DFT results

When SiMe2Cl2 adsorbed on amorphous Al2O3 with 7.2 OH per nm² (coverage 0.90 × 10¹⁴ cm⁻², molecular state) is calculated with rev-vdW-DF2//r2SCAN+rVV10 (remark: not checked against measurements; one small patch, and a learned potential made the glass; the surface is metastable, as it has a lower form; at best metastable, as a reacted form is lower in r2SCAN+rVV10), the adsorption energy (negative if bound) is -0.61 eV. We ran HSE06-D3(BJ)//r2SCAN+rVV10 on the reaction O-H* + Hf(MeCp)2Me(OMe) → O-Hf(MeCp)Me(OMe)* + MeCpH (first ligand exchange) on α-cristobalite SiO2(101) with 4.9 single silanols per nm² (1.63 nm² cell) (remark: r2SCAN+rVV10 missed its lab check on barriers) and found that its activation barrier relative to the adsorbed state is 1.25 eV, its saddle-point energy relative to the separated reactants is -0.04 eV, its backward barrier from the adsorbed products is 0.84 eV and its effective energy barrier including the desorption step (largest climb from any state to any later state) is 1.25 eV. We ran transition-state theory on r2SCAN+rVV10 (no better than guessing on published processes) on the initial uptake of (1,3-cyclohexadiene)(p-cymene)ruthenium with no inhibitor on bare Ru(0001) surface relative to amorphous TiO2 with 4.1 OH nm⁻² (precursor supplied at 10 Pa) (remark: this method missed its lab check on sticking probabilities; first steps on ideal surfaces, not a film's selectivity; one patch of a glass that a learned potential made; the limits are for a further step that takes 1 s or no time; this approach missed its lab check on selectivity; uptake on Ru(0001) may be too high; uptake on TiO2 may be too low) and found that its lower limit of log_10[R_uptake(Ru(0001))/R_uptake(TiO2)] at 250 °C is 0.0, its lower limit of log_10[R_uptake(Ru(0001))/R_uptake(TiO2)] at 350 °C is 0.3, its maximum log10 ratio of uptake rates, Ru(0001) over TiO2, at 250 °C (upper bound) is 4.4 and its maximum log10 ratio of uptake rates, Ru(0001) over TiO2, at 350 °C (upper bound) is 6.9. We ran r2SCAN on wurtzite AlN alloyed with Ca and Si at 16.7% and 16.7% of the cation sites, respectively ((0001) epitaxial film, +1% biaxial strain, alloy modeled by one Al32Ca8Si8N48 SQS) (remark: not checked against measurements) and found that its basal-plane static dielectric constant at fixed strain is 9.43 and its static dielectric tensor component ε33 at fixed strain is 11.01.